Calculated properties

compound, case, theory, remark, ⁶⁷Zn quadrupole coupling constant (C_Q) [MHz]
InGaZnO4 in the amorphous state, "Zn atom (bonded to 4 O; 3.76 Å from the defect) at interstitial H (charge -1; as a hydroxyl; nearest metals Zn at 2.3 Å, In at 2.4 Å, Zn at 2.4 Å, Zn at 2.5 Å and Zn at 2.8 Å)", HSE06 on r²SCAN geometries, "such values missed their lab check; a learned potential made the glass; it may ionize in a larger cell; metals trap two of the electrons, and in HSE06 such forms are almost never as stable as charge +1; includes a lasting rearrangement of the glass; the sign means little, as η is near 1", -25.9